r²SCAN ΔSCF on r²SCAN+rVV10 geometries gives a Ti atom (in Cl2Ti; bonded to 2 Cl, and to 3 Ta of the surface) of the adsorbed product of the step TiCl3* → TiCl2* + Cl* (earlier: TiCl4 dissociates at its bond to Cl) on bare Ta(110) (coverage 0.81 per nm²) (remark: not checked against measurements; may be in another magnetic state; the product may have lower forms; less sure for a transition metal in a compound) an initial-state part of the Ti 2p3/2 shift (relative to Ti bonded to 4 Cl in gaseous TiCl4, after adding the adsorbate-free surface's work function) of -2.45 eV.